Computed values

Calculations on a neutral molybdenum vacancy (VMo) in a sheet of CoTeMoO₆ (36-atom host supercell) with DFT-r2SCAN (remark: not the ground state) yield a thickness between the outermost atoms of 8.623 Å, an average nearest-neighbor outward relaxation at the defect site of -0.093 Å and a maximum host-atom displacement Δr_max of 1.853 Å.

Calculations on a neutral tellurium vacancy (VTe) (site 1 of 3) in a sheet of Hf₂PtSe₃Te₃ (27-atom host supercell) with DFT-r2SCAN yield a thickness between the outermost atoms of 3.746 Å, an average nearest-neighbor outward relaxation at the defect site of 0.102 Å and a maximum host-atom displacement Δr_max of 0.516 Å.

Calculations on a neutral arsenic vacancy (VAs) in a sheet of arsenic(III) telluride (35-atom host supercell) with DFT-r2SCAN (remark: doubtful: the cells may differ in a second way, such as a distortion that only some of them made, so their differences needn't come from the stated change) yield a thickness between the outermost atoms of 7.105 Å, an average nearest-neighbor outward relaxation at the defect site of 0.073 Å and a maximum host-atom displacement Δr_max of 0.346 Å.

With DFT-r2SCAN, we obtain for P substituting for Se (3-fold site) in a sheet of PtTa2S2Se4 (8.33% P) a thickness between the outermost atoms of 3.623 Å, an average distance from the dopant site to its 3 nearest neighbors of 2.473 Å and a relative change in area per atom of -0.647 %.

Calculations on a neutral tellurium vacancy (VTe) (site 1 of 2) in a sheet of Ta₂Te₂Se (30-atom host supercell) with DFT-r2SCAN yield a thickness between the outermost atoms of 4.533 Å, an average nearest-neighbor outward relaxation at the defect site of -0.004 Å and a maximum host-atom displacement Δr_max of 0.215 Å.

With DFT-r2SCAN, we obtain for a tellurium substitutional on bromine (TeBr) in a sheet of lutetium oxide bromide (25% Te-doped) a thickness between the outermost atoms of 7.051 Å, an average distance from the dopant site to its 3 nearest neighbors of 3.187 Å and a relative change in area per atom of -1.243 %.

With DFT-r2SCAN, we obtain for a neutral I vacancy in a sheet of CdI2 (36-atom cell) a thickness between the outermost atoms of 3.613 Å, an average nearest-neighbor outward relaxation at the defect site of 0.359 Å and a maximum host-atom displacement Δr_max of 0.360 Å.

Calculations on a (001) film of CaPtH4 (about 10 Å thick (on the ordered crystal's own axes), with Cl for the outermost H) with DFT-PBEsol yield a thickness between the outermost atoms of 11.00 Å and a nearest-neighbour separation between a substitutional atom and the host film of 2.431 Å.

With DFT-PBEsol, we obtain for a thin film exposing the (11-20) face of Rb₃HCl₂ (film thickness ~9 Å, {110}-oriented with respect to the parent cubic axes, Tl in place of the outermost Rb) a thickness between the outermost atoms of 6.694 Å and a nearest-neighbour separation between a substitutional atom and the host film of 2.941 Å.

With DFT-r2SCAN, we obtain for a neutral O vacancy (next to 3 Pt) in a sheet of SnPt2O6 (27-atom cell) a thickness between the outermost atoms of 2.034 Å, an average nearest-neighbor outward relaxation at the defect site of -0.058 Å and a maximum host-atom displacement Δr_max of 0.086 Å.

With DFT-r2SCAN, we obtain for a neutral Te-on-Zr antisite in a sheet of ZrTeS4 (36-atom cell) a thickness between the outermost atoms of 3.090 Å, an average nearest-neighbor outward relaxation at the defect site of 0.075 Å and a maximum host-atom displacement Δr_max of 0.093 Å.

Calculations on a neutral Cl vacancy in a sheet of CuC4N2H4Cl2 (26-atom cell) with DFT-r2SCAN yield a thickness between the outermost atoms of 4.137 Å, an average nearest-neighbor outward relaxation at the defect site of 0.279 Å and a maximum host-atom displacement Δr_max of 1.091 Å.